Calculated properties

With r2SCAN with HSE06 band edges, we obtain for Co3Bi on amorphous ZrO2 (remark: a learned potential made the glass; doubtful) an E$_F$ − E$_v$ at the interface of 3.546 eV.
Calculations on largely disordered Hf$_3$La/a-HfO$_2$, with 4.5 interfacial O atoms per nm² with r2SCAN with HSE06 band edges (remark: a learned potential made the glass; doubtful) yield an E$_F$ − E$_v$ at the interface of 4.675 eV.
With r2SCAN with hybrid band edges, we obtain for a-Ti$_{0.7}$Si$_{0.3}$O$_{1.22}$N$_{0.52}$/4H-SiC (remark: a learned potential made the glass) a hole injection barrier of 1.115 eV.
With r2SCAN with HSE06 band edges, we obtain for Mn$_3$Ir/a-SiO$_2$ (remark: a learned potential made the glass; doubtful) an E$_F$ − E$_v$ at the interface of 4.631 eV.
Calculations on In$_3$Pd/a-HfO$_2$ with r2SCAN with HSE06 band edges (remark: a learned potential made the glass; doubtful) yield an E$_F$ − E$_v$ at the interface of 3.804 eV.
With r2SCAN with HSE06 band edges, we obtain for Pd3Cd on amorphous HfO2 (remark: a learned potential made the glass; doubtful) an E$_F$ − E$_v$ at the interface of 3.24 eV.
Calculations on Pb$_3$Ni/a-Al$_2$O$_3$ with r2SCAN with HSE06 band edges (remark: a learned potential made the glass; doubtful) yield an E$_F$ − E$_v$ at the interface of 4.258 eV.
With r2SCAN with hybrid band edges, we obtain for a-Ga$_{0.7}$La$_{0.3}$O$_{1.5}$/GaN (remark: a learned potential made the glass) a hole injection barrier of 0.934 eV.
Calculations on a-In$_{0.7}$La$_{0.3}$O$_{1.5}$/4H-SiC with r2SCAN with hybrid band edges (remark: a learned potential made the glass) yield a hole injection barrier of 1.968 eV.
With r2SCAN with HSE06 band edges, we obtain for crystalline Pt$_3$Cu/a-Al$_2$O$_3$, with 2 interfacial O atoms per nm² (remark: a learned potential made the glass; doubtful) an E$_F$ − E$_v$ at the interface of 2.444 eV.
Calculations on a-Ga$_{0.6}$Ge$_{0.4}$O$_{1.24}$N$_{0.31}$/GaN with r2SCAN with hybrid band edges (remark: a learned potential made the glass) yield a hole injection barrier of 0.575 eV.
With r2SCAN with HSE06 band edges, we obtain for largely disordered Sc$_3$Ni/a-Al$_2$O$_3$, with 7 interfacial O atoms per nm² (remark: a learned potential made the glass; doubtful) an E$_F$ − E$_v$ at the interface of 5.21 eV.
With r2SCAN with HSE06 band edges, we obtain for IrW/a-SiO$_2$ (remark: a learned potential made the glass; doubtful) an E$_F$ − E$_v$ at the interface of 4.883 eV.
Calculations on a-Sm$_{0.9}$Si$_{0.1}$O$_{1.55}$/4H-SiC with r2SCAN with hybrid band edges (remark: a learned potential made the glass; 4f levels left out) yield a hole injection barrier of 2.089 eV.
With r2SCAN with hybrid band edges, we obtain for a-Zn$_{0.7}$La$_{0.3}$O$_{0.84}$N$_{0.21}$/4H-SiC (remark: a learned potential made the glass) a hole injection barrier of 0.995 eV.
Calculations on a-B$_{0.8}$Ti$_{0.2}$O$_{1.16}$N$_{0.29}$/GaN with r2SCAN with hybrid band edges (remark: a learned potential made the glass) yield a hole injection barrier of 0.512 eV.
Calculations on P213 CoSi(100) on Pm-3m CsPbBr3(100) with r2SCAN+rVV10 with HSE06 band edges (remark: this method failed a lab check: a barrier's change between two metals on one substrate) yield an E$_F$ − E$_v$ at the interface of 0.87 eV.
With r2SCAN with hybrid band edges, we obtain for a-Ti$_{0.8}$Zr$_{0.2}$O$_2$/GaN (remark: a learned potential made the glass) a hole injection barrier of 0.863 eV.
Calculations on crystalline Ni/a-HfSiO$_4$, with 7 interfacial O atoms per nm² with r2SCAN with HSE06 band edges (remark: a learned potential made the glass; doubtful) yield an E$_F$ − E$_v$ at the interface of 2.398 eV.
With r2SCAN with hybrid band edges, we obtain for amorphous Al1O1.29N0.14 on 4H-SiC (remark: a learned potential made the glass) a hole injection barrier of 2.382 eV.
Calculations on AuNi/a-ZrO$_2$ with r2SCAN with HSE06 band edges (remark: a learned potential made the glass; doubtful) yield an E$_F$ − E$_v$ at the interface of 3.307 eV.
With r2SCAN with hybrid band edges, we obtain for amorphous Si0.8Nb0.2O2.1 on GaN (remark: a learned potential made the glass) a hole injection barrier of 2.001 eV.
With r2SCAN with hybrid band edges, we obtain for a-Ta$_{0.7}$Y$_{0.3}$O$_{2.2}$/4H-SiC (remark: a learned potential made the glass) a hole injection barrier of 2.399 eV.
With r2SCAN with HSE06 band edges, we obtain for crystalline Ti3TaN4 on amorphous HfO2 (remark: a learned potential made the glass; doubtful) an E$_F$ − E$_v$ at the interface of 4.489 eV.